DFT results

## Rb5Pu3O12 (P-62m)
r²SCAN+U results
Js: 0.15 T
electron spin polarisation at εF: 100 %

## B2 HfRu (Pm-3m)
r²SCAN results
Hf 5d orbital occupancy per atom: 2.8
band center ε_5d − EF of occupied Hf states: -3.13 eV
Ru 4d orbital occupancy per atom: 7.4
band center ε_4d − EF of occupied Ru states: -2.93 eV

## LiSO₃F (C2/m)
r²SCAN + SOC results
spin splitting ΔEVB: 0.00 meV
spin-splitting coefficient αVB: 0.00 eV Å
spin splitting of the conduction band: 0.00 meV
CB spin-splitting coefficient α: 0.00 eV Å

## Ni₇ZnSb₂As₂ (I4/mmm)
r²SCAN results
ε2^inter(0.5 eV): 110
ε2^inter(0.75 eV): 63
ε2^inter(1 eV): 56
ε2^inter(1.25 eV): 36
ε2^inter(1.5 eV): 30
ε2^inter(2 eV): 17

## CaCoSi (P4/nmm)
r²SCAN+rVV10 results
real part of the dielectric function at 633 nm: -3.7
imaginary part of the dielectric function at 633 nm: 12

## Hf₂TiRu (P4/mmm)
r²SCAN results
absolute value of the nuclear quadrupole coupling constant of titanium: 15.9 MHz
highest Ti NQR frequency: 3.40 MHz
ruthenium electric field gradient (Vzz): -4.20 ×10²¹ V/m²
electric field gradient asymmetry η at the ruthenium nucleus: 0.00
absolute value of the nuclear quadrupole coupling constant of ruthenium: 46.7 MHz
highest Ru NQR frequency: 14.0 MHz

## K4Mg3MnF12 (Im-3m)
r²SCAN+U results
K0: 76 GPa

## Zr3Fe8Zn (R3m)
r²SCAN results
total magnetic moment per atom: 1.2 μB/atom

## CaBi₇Ti₆O₂₄ (P1)
r²SCAN results
conduction-band density-of-states effective mass: 2.2 m_e
effective density of states at the conduction band edge at 300 K: 8e+19 cm⁻³
spacing of the two lowest conduction bands in the spin channel of the CBM: 2.15 eV
ΔE from CBM to opposite-spin CBM: 2.22 eV
effective hole mass: 6.4 m_e
density-of-states mass md* for holes: 3.0 m_e

## Cu₅MnF₁₂ (C2/m)
r²SCAN+U results
closest Cu–F contact distance: 1.89 Å
closest Mn–F contact distance: 2.02 Å

## Ca₃Mn₂V₃O₁₂ (Ia-3d)
r²SCAN+U results
closest V–O contact distance: 1.75 Å
closest Mn–O contact distance: 2.14 Å
closest Ca–O contact distance: 2.42 Å

## LaRhAu₂ (C2/c)
r²SCAN results
remark: elastically unstable
single-crystal elastic constant C46: 30.8 GPa